Computed values

rev-vdW-DF2 run on Ru(CO)2 adsorbed on Ru(10-15) finished: shortest Ru_ads–Ru_surf distance = 2.51 Å, minimum bond length from adsorbed-species carbon to surface ruthenium = 1.97 Å, r_max(Ru–C), adsorbate-internal bonds = 2.11 Å, C–O bond length in the adsorbate = 1.19 Å